Calculated properties

| Compound | Symmetry | Case | Method | Remark | Result |
|---|---|---|---|---|---|
| CdMgSSe | P3m1 | ε_biax = +1% in the (112̄0) plane | DFT-PBE | - | hole mass (harmonic mean over directions) 0.427 m_e; energy relative to the unstrained cell 1.053 meV/atom; mean in-plane stress, positive in tension 0.735 GPa |
| CaVAsO₆ | Cm | - | DFT-PBEsol | doubtful | hole mass (harmonic mean over directions) 6.108 m_e |
| SiH | P3̄m1 | - | r2SCAN+D3(BJ) | doubtful | hole mass (harmonic mean over directions) 0.285 m_e |
| BiIn₃O₆ | R3 | - | DFT-PBE | - | hole mass (harmonic mean over directions) 2.575 m_e |
| Bi₂Te₂Se | R3m | ε_[11̄00] = +1.6%, uniaxial | PBE+D3(BJ) | - | hole mass (harmonic mean over directions) 0.093 m_e; energy relative to the unstrained cell 1.235 meV/atom; uniaxial stress, positive in tension 0.799 GPa |
| Y4MgZnSe8 | F-43m | at 2 GPa | vdW-DF | - | hole mass (harmonic mean over directions) 0.440 m_e |
| GaB₃N₃As | Pmm2 | - | MS2 | doubtful | hole mass (harmonic mean over directions) 0.420 m_e |
| SnSi₃O₈ | Fmm2 | 1 GPa | DFT-PBE | doubtful | hole mass (harmonic mean over directions) 2.026 m_e |
| Hf₂ZrTiO₈ | I4̄ | ε_biax = -2.4% in the (100) plane | r2SCAN+D3(BJ) | - | hole mass (harmonic mean over directions) 1.654 m_e; energy relative to the unstrained cell 16.53 meV/atom; mean in-plane stress, positive in tension -11.07 GPa |
| Lu₃GaO₆ | R3 | at the lattice parameters of In₃GaO₆ | DFT-PBE | doubtful | hole mass (harmonic mean over directions) 2.422 m_e |
| Na₂FeO₃ | Cmc2₁ | ε_biax = -0.5% in the (001) plane | PW91 | - | hole mass (harmonic mean over directions) 1.979 m_e; largest spin moment on one atom 2.653 μB |
| LaBiAl₂O₆ | R32 | ε_biax = +0.75% in the (0001) plane | DFT-PBE | - | hole mass (harmonic mean over directions) 1.804 m_e; energy relative to the unstrained cell 1.407 meV/atom; mean in-plane stress, positive in tension 3.012 GPa |